{"formula": "potassium calcium thorium fluoride (K2CaThF8)", "sg": "I-4m2", "xc": "r2SCAN", "E_form [eV atom⁻¹]": -3.95}
{"formula": "Ga3AsTe3", "sg": "Pmn21", "xc": "r²SCAN+rVV10", "Vzz at the As nucleus [×10²¹ V/m²]": -1.65, "quadrupole asymmetry parameter for arsenic": 0.57, "size of the As NMR quadrupolar coupling CQ [MHz]": 12.4, "highest pure quadrupole resonance frequency of arsenic [MHz]": 6.55}
{"formula": "Na2MgCrF7", "sg": "Imma", "xc": "HSE06", "computed smallest valence-to-conduction band separation at the same k-point [eV]": 5.95}
{"formula": "La3Tl5 intermetallic", "sg": "Cmcm", "xc": "r2SCAN", "thallium 6p occupation number per atom": 1.9, "Tl 6p-band center vs. EF (occupied states) [eV]": -1.84}
{"formula": "Y2NiPt intermetallic", "sg": "P21/m", "xc": "r2SCAN", "reflectivity at 450 nm [%]": 48, "reflectivity at 550 nm [%]": 54, "reflectivity at 633 nm [%]": 54, "reflectivity at 650 nm [%]": 54}
{"formula": "CaNi3Ga2 intermetallic", "sg": "P6/mmm", "xc": "r2SCAN", "ħω_p [eV]": 4.85, "Fermi-surface rms average of vF [×10⁵ m/s]": 6.88, "ρ0 × λ [×10⁻¹⁶ Ω m²]": 15.6, "minimum plasma frequency [eV]": 2.62, "Drude plasma energy (maximum over directions) [eV]": 7.55, "ρ × λ (best axis) [×10⁻¹⁶ Ω m²]": 7.01}
{"formula": "Sc4Si2N", "sg": "I4/mmm", "xc": "r2SCAN", "wavelength of the reflectance dip [nm]": 430, "R at the reflectance dip [%]": 38}
{"formula": "Sr3Fe2O5Cl2", "sg": "I4/mmm", "xc": "r²SCAN+U", "modulus of elasticity in shear [GPa]": 44.8, "E [GPa]": 112, "lateral contraction ratio ν": 0.25, "ρ [g/cm3]": 4.67, "bulk modulus B [GPa]": 65.6, "universal anisotropy": 1.4}
{"formula": "NiAs-type ScTe", "xc": "r²SCAN+rVV10", "Vzz at the Sc nucleus [×10²¹ V/m²]": -2.93, "quadrupole asymmetry parameter for scandium": 0.00, "size of the Sc NMR quadrupolar coupling CQ [MHz]": 15.6, "highest pure quadrupole resonance frequency of scandium [MHz]": 3.34, "Vzz at the Te nucleus [×10²¹ V/m²]": 2.91, "quadrupole asymmetry parameter for tellurium": 0.00}
{"formula": "rubidium bismuth fluoride (RbBiF6)", "sg": "R-3", "xc": "r2SCAN", "average Bader volume per Rb atom [Å³]": 25.6, "average Bader volume per Bi atom [Å³]": 11.6, "average Bader volume per F atom [Å³]": 16.1}
{"formula": "CaYIn2 intermetallic", "sg": "P4/mmm", "xc": "r2SCAN", "E_form [eV atom⁻¹]": -0.59}
{"formula": "MgMnCo intermetallic", "sg": "P4mm", "xc": "r2SCAN", "ħω_p [eV]": 2.48, "Fermi-surface rms average of vF [×10⁵ m/s]": 2.47, "ρ0 × λ [×10⁻¹⁶ Ω m²]": 24.8, "minimum plasma frequency [eV]": 0.45, "Drude plasma energy (maximum over directions) [eV]": 3.02, "ρ × λ (best axis) [×10⁻¹⁶ Ω m²]": 16.8}